Computed values

At the r2SCAN+rVV10 level, the reaction HF(g) → HF(surface, split or whole) on GeO<sub>2</sub>(110) (rutile, fluorinated, initial terminal F: 5.6 nm⁻², initial bridging F: 5.6 nm⁻², HF adsorbed: 7.5 nm⁻²) (surface area of 1.07 nm² per cell) (remark: not checked against measurements; a rebuilt layer, which a real surface needn't reach; sensitive to the slab's thickness) shows a mean ΔE<sub>rxn</sub> from zero up to this coverage of -0.77 eV and an incremental reaction energy, averaged from 5.6 per nm² up to this coverage of -1.17 eV.

At the rev-vdW-DF2//r2SCAN+rVV10 level, the reaction 1/2 S2(g) → S(surface) on S/Ru(10-10) with 17.4 S atoms nm⁻² adsorbed on the originally clean surface (surface area of 0.92 nm² per cell) (remark: r2SCAN+rVV10 missed its lab check; a rebuilt layer, which a real surface needn't reach; r2SCAN+rVV10's magnetism here may be an artefact) shows a mean ΔE<sub>rxn</sub> from zero up to this coverage of -1.98 eV and an incremental reaction energy, averaged from 13.1 per nm² up to this coverage of -0.75 eV.

According to rev-vdW-DF2//r2SCAN+rVV10, the reaction Br(g) → Br(surface) on initially unpassivated 4H-SiC(11-20) with 3.7 nm⁻² adsorbed Br (surface area of 1.07 nm² per cell) (remark: r2SCAN+rVV10 missed its lab check on metals) has a mean ΔE<sub>rxn</sub> from zero up to this coverage of -2.97 eV.

At the HSE06//r2SCAN+rVV10 level, the reaction O(surface) + H2S(g) → S(surface) + H2O(g) on surface obtained from bare monoclinic WO<sub>3</sub>(001) by removing 0.9 O per nm² and filling the vacated sites with S (surface area of 1.08 nm² per cell) (remark: not checked against measurements) shows a mean ΔE<sub>rxn</sub> from zero up to this coverage of 0.13 eV.

According to rev-vdW-DF2//r2SCAN+rVV10, the reaction 1/2 O2(g) → O(surface) on diamond(100)-(2×1), with one H on each dimer atom, after adsorbing 7.9 O per nm² (1.01 nm² cell) (remark: r2SCAN+rVV10 missed its lab check on metals) has a mean ΔE<sub>rxn</sub> from zero up to this coverage of -1.85 eV and an incremental reaction energy, averaged from 2.0 per nm² up to this coverage of -1.89 eV.

At the rev-vdW-DF2//r2SCAN+rVV10 level, the reaction HI(g) → I(surface) + 1/2 H2(g) on initially clean Si(111)-(2×2) adatom–rest-atom surface after adsorption of 2.6 I atoms per nm² (surface area of 1.53 nm² per cell) (remark: r2SCAN+rVV10 missed its lab check on metals; a rebuilt layer, which a real surface needn't reach) shows a mean ΔE<sub>rxn</sub> from zero up to this coverage of -1.88 eV.

At the r2SCAN+rVV10 level, the reaction HCl(g) → HCl(surface, split or whole) on GaN(0001) after 5.7 HCl per nm² adsorb on a surface having three Ga–NH<sub>2</sub> and one Ga–NH<sub>3</sub> per four top-layer Ga atoms (surface area of 1.05 nm² per cell) (remark: not checked against measurements; a rebuilt layer, which a real surface needn't reach; the polar slab has an unscreened field) shows a mean ΔE<sub>rxn</sub> from zero up to this coverage of -1.61 eV and an incremental reaction energy, averaged from 3.8 per nm² up to this coverage of -1.78 eV.

At the rev-vdW-DF2//r2SCAN+rVV10 level, the reaction O(g) → O(surface) on initially bare Nb(110), after adsorbing 13.0 O per nm² (0.92 nm² cell) (remark: r2SCAN+rVV10 missed its lab check) shows a mean ΔE<sub>rxn</sub> from zero up to this coverage of -7.64 eV.